Computed values

* 4H-SiC (P63mc), B on Si's site next to Mg on Si's site, on the quasi-cubic site of Si and the quasi-cubic site of Si, net spin 2 μB at charge -1 and 1 μB at charge -2: HISS (remark: the spin is unsure; such barriers missed their lab check, and real ones can be far lower) non-radiative electron-capture barrier by Marcus theory, starting from charge state -1 2.06 eV, activation barrier for capture of a hole at charge -2, Marcus model 0.40 eV